DFT results

Sr3Si5 (P-62m, hexagonal) by r²SCAN → wavelength (dip in reflectance) 660 nm, reflectance (dip in reflectance) 37 %
Sc5Pd4Sn (P4/mmm, tetragonal) by r²SCAN → wavelength (dip in reflectance) 430 nm, reflectance (dip in reflectance) 32 %
Sc8CSe3S3 (R-3m, rhombohedral) by r²SCAN → wavelength (dip in reflectance) 460 nm, reflectance (dip in reflectance) 20 %
HfAl4C4 (P-3m1, trigonal) by r²SCAN → wavelength (dip in reflectance) 460 nm, reflectance (dip in reflectance) 20 %
HfNi5P2 (Immm) by r²SCAN → wavelength (dip in reflectance) 430 nm, reflectance (dip in reflectance) 38 %
La2NiCuC (P4/mmm, tetragonal) by r²SCAN → wavelength (dip in reflectance) 660 nm, reflectance (dip in reflectance) 48 %
La2Pt2Sn (P4/mbm, tetragonal) by r²SCAN → wavelength (dip in reflectance) 610 nm, reflectance (dip in reflectance) 42 %
YMg9Pd3 (C2/m, monoclinic) by r²SCAN → wavelength (dip in reflectance) 420 nm, reflectance (dip in reflectance) 49 %
ScNiCuSi2 (I-4m2) by r²SCAN → wavelength (dip in reflectance) 500 nm, reflectance (dip in reflectance) 42 %
Sc4C2BiAs (P-6m2) by r²SCAN → wavelength (dip in reflectance) 740 nm, reflectance (dip in reflectance) 40 %
Ba2Ge2Bi (Cmmm, orthorhombic) by r2SCAN+rVV10 → wavelength (dip in reflectance) 620 nm, reflectance (dip in reflectance) 38 %
Y6SnTe3Se2 (C2/m, monoclinic) by r2SCAN+rVV10 → wavelength (dip in reflectance) 700 nm, reflectance (dip in reflectance) 25 %
Sr2AgAu (Pmc21) by r²SCAN → wavelength (dip in reflectance) 490 nm, reflectance (dip in reflectance) 49 %
CaNbPd6 (P4/mmm, tetragonal) by r²SCAN → wavelength (dip in reflectance) 410 nm, reflectance (dip in reflectance) 53 %
TaCoRh (P6_3/mmc, hexagonal) by r²SCAN → wavelength (dip in reflectance) 440 nm, reflectance (dip in reflectance) 54 %
LaNiCuIn5 (Imm2, orthorhombic) by r²SCAN → wavelength (dip in reflectance) 490 nm, reflectance (dip in reflectance) 58 %